Computed values

Calculations on tetragonal TiMn2Fe5 (space group I4/mmm) (at 5 GPa) with DFT-LDA (remark: doubtful) yield a magnetocrystalline anisotropy energy (positive for an easy axis) of 0.020 meV atom⁻¹, a magnetocrystalline anisotropy energy per unit volume (positive values favor an easy axis) of 0.313 MJ/m³ and an atomic orbital magnetic moment (most magnetic element) of 0.027 μ_B.

With DFT-LDA, we obtain for 1T-VTe2 (space group P-3m1) (+1% uniaxial strain along [0001]) (remark: doubtful) a magnetocrystalline anisotropy energy (positive for an easy axis) of -0.118 meV atom⁻¹.

Calculations on tetragonal FePt3 (space group P4/mmm) with WC (remark: not the ground state; doubtful) yield a magnetocrystalline anisotropy energy (positive for an easy axis) of 0.811 meV atom⁻¹ and a magnetocrystalline anisotropy energy per unit volume (positive values favor an easy axis) of 9.043 MJ/m³. In experiments on FePt3 (chemically disordered, Fm-3m), the magnetic anisotropy constant is 0.006 MJ/m³ (film, uniaxial Ku, disordered by ion irradiation).

Calculations on tetragonal NiPt5 (space group P4/mmm) with DFT-LDA (remark: doubtful) yield a magnetocrystalline anisotropy energy (positive for an easy axis) of 0.005 meV atom⁻¹ and a magnetocrystalline anisotropy energy per unit volume (positive values favor an easy axis) of 0.057 MJ/m³.

Calculations on CoPt5 (space group P4/mmm) with GGA-PBEsol (remark: doubtful) yield a magnetocrystalline anisotropy energy (positive for an easy axis) of 0.144 meV atom⁻¹ and a magnetocrystalline anisotropy energy per unit volume (positive values favor an easy axis) of 1.611 MJ/m³.

With GGA-PBEsol, we obtain for tetragonal MnAuCu (space group I4mm) (remark: doubtful) a magnetocrystalline anisotropy energy (positive for an easy axis) of -0.133 meV atom⁻¹.

With GGA-PBEsol, we obtain for orthorhombic CoPd (space group Pmma) (-1.5% biaxial strain in the (001) plane) (remark: doubtful) a magnetocrystalline anisotropy energy (positive for an easy axis) of 0.026 meV atom⁻¹ and a magnetocrystalline anisotropy energy per unit volume (positive values favor an easy axis) of 0.328 MJ/m³.

Calculations on tetragonal Co3Pt (space group I4/mmm) with GGA-PBEsol (remark: doubtful) yield a magnetocrystalline anisotropy energy (positive for an easy axis) of -0.163 meV atom⁻¹ and a magnetocrystalline anisotropy energy per unit volume (positive values favor an easy axis) of -2.236 MJ/m³. In experiments on Co3Pt (hcp, P63/mmc), the magnetic anisotropy constant is 2 MJ/m³ (uniaxial Ku, rounded to one digit).

With rVV10, we obtain for trigonal TiVS2Se2 (space group P-3m1) (remark: doubtful) a magnetocrystalline anisotropy energy (positive for an easy axis) of -0.042 meV atom⁻¹.

With DFT-LDA, we obtain for MnRu3Al2 (space group P4/mmm) (remark: not the ground state; doubtful) a magnetocrystalline anisotropy energy (positive for an easy axis) of -0.015 meV atom⁻¹ and a magnetocrystalline anisotropy energy per unit volume (positive values favor an easy axis) of -0.188 MJ/m³.

With rVV10, we obtain for tetragonal RhNi4 (space group I4/mmm) (remark: doubtful: the k-mesh, or the interpolation on it, may be too coarse) a magnetocrystalline anisotropy energy (positive for an easy axis) of 0.050 meV atom⁻¹ and a magnetocrystalline anisotropy energy per unit volume (positive values favor an easy axis) of 0.680 MJ/m³.

With DFT-LDA, we obtain for orthorhombic FeTe5 (space group Cmmm) (remark: doubtful) a magnetocrystalline anisotropy energy (positive for an easy axis) of 0.303 meV atom⁻¹ and a magnetocrystalline anisotropy energy per unit volume (positive values favor an easy axis) of 1.762 MJ/m³.

Calculations on NbCoSe2 (space group P-4m2) with rVV10 (remark: doubtful) yield a magnetocrystalline anisotropy energy (positive for an easy axis) of -0.045 meV atom⁻¹.

Calculations on tetragonal Co2PtPd (space group P4/mmm) (+1% uniaxial strain along [001], other dimensions held) with GGA-PBEsol (remark: doubtful) yield a magnetocrystalline anisotropy energy (positive for an easy axis) of 0.353 meV atom⁻¹ and a magnetocrystalline anisotropy energy per unit volume (positive values favor an easy axis) of 4.375 MJ/m³.

With GGA-PBEsol, we obtain for trigonal Rh5Co (space group P-3m1) (remark: doubtful) a magnetocrystalline anisotropy energy (positive for an easy axis) of 0.015 meV atom⁻¹.

With GGA-PBEsol, we obtain for FeIr3 (space group Pm-3m) (+1.6% uniaxial strain along [001]) (remark: doubtful) a magnetocrystalline anisotropy energy (positive for an easy axis) of -1.419 meV atom⁻¹ and a magnetocrystalline anisotropy energy per unit volume (positive values favor an easy axis) of -16.88 MJ/m³.

With GGA-PBEsol, we obtain for tetragonal Fe2PtAlC (space group P4/mmm) (remark: doubtful) a magnetocrystalline anisotropy energy (positive for an easy axis) of -0.427 meV atom⁻¹ and a magnetocrystalline anisotropy energy per unit volume (positive values favor an easy axis) of -5.915 MJ/m³.

With DFT-LDA, we obtain for CrPd2PtNi4 (space group P4/mmm) (remark: not the ground state; doubtful) a magnetocrystalline anisotropy energy (positive for an easy axis) of 0.087 meV atom⁻¹ and a magnetocrystalline anisotropy energy per unit volume (positive values favor an easy axis) of 1.181 MJ/m³.

Calculations on Co4Pt5Cd (space group P4/mmm) with GGA-PBEsol (remark: doubtful) yield a magnetocrystalline anisotropy energy (positive for an easy axis) of -0.125 meV atom⁻¹ and a magnetocrystalline anisotropy energy per unit volume (positive values favor an easy axis) of -1.469 MJ/m³.

Calculations on tetragonal CrAg5P (space group P4/mmm) with GGA-PBEsol (remark: not the ground state; doubtful) yield a magnetocrystalline anisotropy energy (positive for an easy axis) of -0.010 meV atom⁻¹ and a magnetocrystalline anisotropy energy per unit volume (positive values favor an easy axis) of -0.090 MJ/m³.

With WC, we obtain for ScMnPt2 (space group P4/mmm) (-3.6% biaxial strain in the (001) plane, other dimensions held) (remark: doubtful) a magnetocrystalline anisotropy energy (positive for an easy axis) of 0.507 meV atom⁻¹ and a magnetocrystalline anisotropy energy per unit volume (positive values favor an easy axis) of 5.647 MJ/m³.

With GGA-PBEsol, we obtain for orthorhombic RuFeZn4 (space group Pmmm) (remark: doubtful) a magnetocrystalline anisotropy energy (positive for an easy axis) of -0.124 meV atom⁻¹ and a magnetocrystalline anisotropy energy per unit volume (positive values favor an easy axis) of -1.525 MJ/m³.

With rVV10, we obtain for trigonal SnVS2Se2 (space group P-3m1) (remark: doubtful) a magnetocrystalline anisotropy energy (positive for an easy axis) of -0.063 meV atom⁻¹.

With rVV10, we obtain for tetragonal CoPt4Zn (space group P4/mmm) (remark: doubtful) a magnetocrystalline anisotropy energy (positive for an easy axis) of -0.067 meV atom⁻¹ and a magnetocrystalline anisotropy energy per unit volume (positive values favor an easy axis) of -0.720 MJ/m³.